Simulation summary

oxygen vacancy with 2 incorporated hydrogen atoms near the interface of amorphous Al2O3 on amorphous InGaZnO4, 1.4 Å from interface 2 on the amorphous Al2O3 side / r²SCAN (remark: one site in one model; the passivant doesn't stay bonded at the defect; this method missed its lab check) / O–H interatomic distance, q = +4: 1.003 angstrom / harmonic O-H stretch wavenumber, charge state +4: 2913 1/cm / fundamental O-H stretch frequency (anharmonic), charge state +4: 2434 1/cm / harmonic O-D stretch wavenumber at charge state +4: 2121 1/cm / anharmonic O–D stretching-mode wavenumber (q = +4): 1878 1/cm
oxygen vacancy with incorporated hydrogen near the interface of amorphous SiO2 on amorphous InGaZnO4, model 2, 1.8 Å from interface 2 on the amorphous SiO2 side / r²SCAN (remark: one site in one model; the passivant doesn't stay bonded at the defect; its depth differs with its charge; this method missed its lab check) / O–H interatomic distance, q = +3: 0.983 angstrom / harmonic O-H stretch wavenumber, charge state +3: 3388 1/cm / fundamental O-H stretch frequency (anharmonic), charge state +3: 3118 1/cm / harmonic O-D stretch wavenumber at charge state +3: 2467 1/cm / anharmonic O–D stretching-mode wavenumber (q = +3): 2325 1/cm